First-principles data

When HfVSe3Te (P3m1) is calculated with HSE06 (remark: doubtful: it includes the strain energy of another functional's geometry), the energy of formation is -1.11 eV/atom.